Simulation summary

TiMoGe₄ [F222]
functional: PBEsol
electron-phonon coupling constant λ: 0.562
electron mean free path at room temperature: 3.788 nm

Hf3SnSe5Te3 [P3m1]
functional: MS2
mean density of states in a window of roughly ±0.4 eV centred on EF: 0.218 states/eV per atom

MoN [P6₃/mmc], (112̄0) biaxial strain, ε = +2.4%
functional: LDA
mean density of states in a window of roughly ±0.2 eV centred on EF: 0.399 states/eV per atom
E(ε) − E(0): 27.32 meV atom⁻¹
average of the two in-plane principal stresses (tension taken as positive): 18.64 GPa

NbSi₄C₅ [I4̄]
functional: GFN1-xTB (tight binding)
atomic volume: 11.8 Å³/atom